c-BN, O on the N site (O_N), charge -1 by DFT (r2SCAN) (remark: such values missed their lab check, which had only other elements) -> initial-state B 1s binding-energy shift from the perfect crystal (mean over 3 atoms 1.5 Å from the defect's centre) 0.30 eV, initial-state B 1s binding-energy shift from the perfect crystal (one atom 2.3 Å from the defect's centre) -2.36 eV, initial-state B 1s binding-energy shift from the perfect crystal (one atom 3.8 Å from the defect's centre) -2.06 eV, initial-state B 1s binding-energy shift from the perfect crystal (mean over 2 atoms 5.5 Å from the defect's centre) -0.92 eV
cubic BAs (space group F-43m), Zn on B's site, charge -1 by DFT (r2SCAN) (remark: such values missed their lab check, which had only other elements) -> initial-state B 1s binding-energy shift from the perfect crystal (mean over 11 atoms 3.4 Å from the defect's centre) -0.43 eV